| crystal | case | functional | remark | energy cost of forcing the molecule through the layer, with respect to the gas [eV] |
|---|---|---|---|---|
| SiH2Cl2 adsorbed on a silicon-terminated C54 TiSi2(111) surface already carrying 4.4 CH3CH(CH3)O per square nanometer | slab area 1.36 × 10⁻¹⁴ cm² per cell | optB88-vdW//rev-vdW-DF2 | the search may have missed a lower arrangement of the layer; a rough estimate, and no saddle | 1.04 |
| Ni(CH2CHCH2)2 on δ-Ni2Si(100) in the b < a < c setting, Ni-terminated, precovered with CH3 (6.7 nm⁻²) | slab area 1.05 × 10⁻¹⁴ cm² per cell | RPBE//rev-vdW-DF2 | a rough estimate, and no saddle; the path's top lies elsewhere | 3.02 |